Calculated properties

1. anatase TiO2 with 1 Er for Ti and 1 F for O in 16 formula units, lowest arrangement found, stress-free, space group Pm: r2SCAN+rVV10 (remark: not checked against measurements) smallest unit-cell parameter 3.780 Å, intermediate unit-cell dimension 3.800 Å, largest lattice constant 9.737 Å, cell volume per formula unit 34.96 Å³, maximum atomic offset with respect to the ideal structure 0.56 Å
2. anatase TiO2 with 1 Pb for Ti and 2 F for O in 16 formula units, lowest arrangement found, stress-free, space group P-4m2: r2SCAN+rVV10 (remark: not checked against measurements) smallest unit-cell parameter 3.778 Å, intermediate unit-cell dimension 3.778 Å, largest lattice constant 10.045 Å, cell volume per formula unit 35.85 Å³, maximum atomic offset with respect to the ideal structure 0.85 Å